Calculated properties

## In,Ta-codoped polar orthorhombic Hf₀.₅Zr₀.₅O₂ (Pca2₁) with 6.25% In and 6.25% Ta on the cation sites, no applied stress, random alloy modelled by one Hf₁₄Zr₁₄In₂Ta₂O₆₄ SQS, single-domain, axis convention: 1 the longest axis, 3 parallel to P on the fluorite-referenced branch
DFT (r2SCAN) results
remark: not checked against measurements
stiffness tensor element c44: 89 GPa
stiffness tensor element c55: 83 GPa
stiffness tensor element c66: 124 GPa

## polar orthorhombic (Pca21) ZrO₂ with Al on 6.25% of the cation sites and compensating vacancies on 1.56% of the O sites, no applied stress, random alloy modelled by one Zr₃₀Al₂O₆₃ SQS, single-domain, axis convention: 1 the longest axis, 3 parallel to P on the fluorite-referenced branch
hybrid DFT (HSE06) results
remark: not checked against measurements
stiffness tensor element c44: 71 GPa
stiffness tensor element c55: 48 GPa
stiffness tensor element c66: 88 GPa

## Pca2₁ HfO₂, (111) film, +2% biaxial strain, single domain, axis 1 = long axis, axis 3 ∥ P (fluorite reference)
r2SCAN+rVV10 results
remark: not checked against measurements
stiffness tensor element c44: 92 GPa
stiffness tensor element c55: 79 GPa
stiffness tensor element c66: 124 GPa

## polar orthorhombic (Pca21) ZrO₂ with Ba on 6.25% of the cation sites and compensating vacancies on 3.12% of the O sites, coherently strained (111) film, 0% biaxial, disorder represented by one Zr₃₀Ba₂O₆₂ quasirandom cell, single ferroelectric domain, 1-axis long, 3-axis parallel to the fluorite-referenced polarization
DFT (PBEsol) results
remark: not checked against measurements
stiffness tensor element c44: 77 GPa
stiffness tensor element c55: 70 GPa
stiffness tensor element c66: 92 GPa